Calculated properties

CuF3 (copper trifluoride) (C2/m) (-2.4% biaxial strain parallel to (001)) was studied in rVV10, where its calculated band-gap energy equals 0.79 eV.
Sr7CaP4 (R3m) was studied in DFT (PBEsol), where its volume equals 39.8 A^3/atom.
Within DFT (PBEsol), Fe5Ga (C2/m) (uniaxially strained by +2.4% along [010]) is found to have a volume of 11.5 A^3/atom.
Ga6AlAsSb6 (Imm2) (uniaxially strained by +0.5% along [100]) was studied in hybrid DFT (HSE06), where its frequency of the lowest Γ-point optical mode (negative values denote imaginary frequencies) equals 41.73 cm^-1.
SrSnO3 (strontium tin oxide) (Pm-3m) (under 10 GPa pressure) was studied in hybrid DFT (HSE06), where its calculated band-gap energy equals 3.95 eV. As measured, SrSnO3 (orthorhombic perovskite, Pnma) at ambient pressure has a band gap of 4.27 eV (indirect).
Within DFT-LDA, Ga7AlN5As3 (P3m1) (-4.5% biaxial strain in the (0001) plane, other dimensions held) is found to have an average DOS within approximately ±0.4 eV of the Fermi level of 0.112 states/eV per atom.
BaAl2Si2O8 (barium aluminum silicate) (P-3) was studied in rigid-ion Morse (force field), where its frequency of the lowest Γ-point optical mode (negative values denote imaginary frequencies) equals 113.6 cm^-1.
Within DFT (r2SCAN), Fe5S4 (I4/m) is found to have a formation energy from the elements of -0.39 eV/atom.
Within DFT-LDA, Mn3PtAs (P-4m2) is found to have a calculated band-gap energy of 0.00 eV.
hexagonal diamond Sn (P63/mmc) (-1.5% biaxial strain in the (0001) plane, other dimensions held) was studied in vdW-DF2, where its frequency of the lowest Γ-point optical mode (negative values denote imaginary frequencies) equals 25.85 cm^-1.
Within DFT-LDA, SnTiPtSe6 (R3) (remark: doubtful: it relaxed to a cell whose proportions differ from the given one's by over 8%) is found to have a formation energy from the elements of -0.55 eV/atom.
AgCuSc2Se4 (I-42m) was studied in DFT (PBEsol), where its orientationally averaged effective hole mass (harmonic average) equals 1.097 m_0.
AgScIrPt (F-43m) was studied in DFT (PBEsol) (remark: without LO-TO splitting), where its top zone-centre optical mode equals 216 cm^-1.
Zr2Mg (I4/mmm) (lattice fixed to that of Zr2Cd) was studied in PET-OMAD-S (machine-learned potential) (remark: without LO-TO splitting), where its top zone-centre optical mode equals 254 cm^-1.
Within DFT (r2SCAN), Ag4Cd2Si2SeS7 (Pm) is found to have a volume of 22.6 A^3/atom.
Within hybrid DFT (HSE06), Ca2SbBr (R-3m) is found to have a calculated lowest direct band-gap energy E_dir of 1.538 eV.